Simulation summary

compound & system & theory & remark & result \\
\hline
a-InGaO (In:Ga = 1:1) & O atom (bonded to 1 In and 2 Ga; 2.66 Å from the defect) at two interstitial H from a split H2 (charge 0; as one H on metal and a hydroxyl; the metals nearest to either H are In at 1.8 Å, Ga at 2.3 Å, In at 2.7 Å, In at 2.7 Å and In at 2.8 Å) & LAK on r²SCAN geometries & such values missed their lab check; a learned potential made the glass & ¹⁷O quadrupole coupling constant (C_Q) 5.48 MHz \\
clean GaN(10-10) & ordered monolayer of the phosphonic acid C12H24F3O3P (R-PO(OH)2 → RPO3H* + H*, R = 12,12,12-trifluorododecyl, H* on a surface anion), Γ = 3.04 molecules nm⁻², 1/cell & BEEF-vdW on rev-vdW-DF2 geometries & not checked against measurements; protons moved, so the layer isn't quite the equation's product & ΔE$_{rxn}$ per molecule (vs uncoated surface + gas, negative if favourable) -5.69 eV \\
interstitial hydrogen near the SiO$_{2}$/Si(001) heterointerface & 0.4 Å from interface 1 on the amorphous SiO$_{2}$ side, Fermi level at the Si VBM, H$_{2}$ molecules as reference, 1 O neighbours (q = +1), 1 Si neighbours (q = -1) & HISS & one site in one model; not checked against measurements & ΔH$_{f}$ (q = +1) 0.41 eV; ΔH$_{f}$ (q = -1) 2.55 eV \\
clean ZnO(10-10) (wurtzite) & reaction InMe3 → InMe2* + Me* (dissociative adsorption), A = 1.34 nm² per surface cell & r²SCAN+rVV10 & - & transition-state interatomic distance of the In–O bond made in the reaction 2.22 Å; transition-state interatomic distance of the C–Zn bond made in the reaction 2.18 Å; transition-state interatomic distance of the In–C bond broken in the reaction 2.45 Å; lower bound on the magnitude of the imaginary frequency at the transition state 335 cm⁻¹ \\